Computed values

rev-vdW-DF2 run on isolated Ga adatom on clean β-Mo2N(001) (remark: the same calculation in r2SCAN+rVV10 missed its lab check on metal adatoms) finished: adsorption energy from the free atom (negative if bound) = -3.425 eV
RPBE run on Sb adatom on W(211) (remark: not checked against measurements) finished: adsorption energy from the free atom (negative if bound) = -4.506 eV
r2SCAN+rVV10 run on single Ir adatom on monolayer h-BN under 3% of biaxial tension (remark: this method missed its lab check on metal adatoms; functionals disagree on its spin) finished: adsorption energy from the free atom (negative if bound) = -1.248 eV
RPBE run on isolated Au(ads) on biaxially strained Ta(110) (ε = −1.5%, compressive) (remark: the same calculation in r2SCAN+rVV10 missed its lab check on metal adatoms) finished: adsorption energy from the free atom (negative if bound) = -3.692 eV
HSE06+D3(BJ)//r2SCAN+rVV10 run on single Si adatom on uncoated InAs(110) (remark: not checked against measurements; the adatom is metastable, as it's lower once it enters or rearranges the surface) finished: adsorption energy from the free atom (negative if bound) = -2.977 eV
rev-vdW-DF2 run on Pd_1 on monolayer WSe2 (remark: the same calculation in r2SCAN+rVV10 missed its lab check on metal adatoms) finished: adsorption energy from the free atom (negative if bound) = -1.966 eV
DFT-PBEsol run on Zn adatom on Mo(211) (remark: the same calculation in r2SCAN+rVV10 missed its lab check on metal adatoms) finished: adsorption energy from the free atom (negative if bound) = -2.277 eV
RPBE run on isolated titanium adatom on the (111) surface of platinum subjected to 1.5% tensile biaxial strain (remark: the same calculation in r2SCAN+rVV10 missed its lab check on metal adatoms; the program warned about an electronic state) finished: adsorption energy from the free atom (negative if bound) = -6.454 eV
r2SCAN+rVV10 run on a single Ag adatom on 4H-SiC(0001), with one H on each top Si atom (remark: this method missed its lab check on metal adatoms) finished: adsorption energy from the free atom (negative if bound) = -0.379 eV
RPBE run on W adatom on Ag(110) (remark: the same calculation in r2SCAN+rVV10 missed its lab check on metal adatoms; the adatom is metastable, as it's lower once it enters or rearranges the surface) finished: adsorption energy from the free atom (negative if bound) = -2.522 eV
RPBE run on a single Mo adatom on Al(111) with Zr in a quarter of its top layer (remark: the same calculation in r2SCAN+rVV10 missed its lab check on metal adatoms; the adatom is metastable, as it's lower once it enters or rearranges the surface; functionals disagree on its spin; the added element's arrangement is assumed) finished: adsorption energy from the free atom (negative if bound) = -2.209 eV
HSE06+D3(BJ)//r2SCAN+rVV10 run on lone sodium adatom on the bare (-111) facet of monoclinic-phase ZrO2 (remark: the same calculation in r2SCAN+rVV10 missed its lab check on metal adatoms) finished: adsorption energy from the free atom (negative if bound) = -0.974 eV
RPBE run on a single Pt adatom on Rh(110) (remark: the same calculation in r2SCAN+rVV10 missed its lab check on metal adatoms) finished: adsorption energy from the free atom (negative if bound) = -4.870 eV
RPBE run on Pb adatom on Au(100) (remark: the same calculation in r2SCAN+rVV10 missed its lab check on metal adatoms) finished: adsorption energy from the free atom (negative if bound) = -3.205 eV
RPBE run on Pd/W2N(001) (single adatom, clean surface, tetragonal β-Mo2N structure type) (remark: the same calculation in r2SCAN+rVV10 missed its lab check on metal adatoms; the surface is metastable, as it has a lower form) finished: adsorption energy from the free atom (negative if bound) = -3.702 eV
RPBE run on isolated gold adatom on the (110) surface of copper subjected to 1.5% tensile biaxial strain (remark: the same calculation in r2SCAN+rVV10 missed its lab check on metal adatoms) finished: adsorption energy from the free atom (negative if bound) = -2.864 eV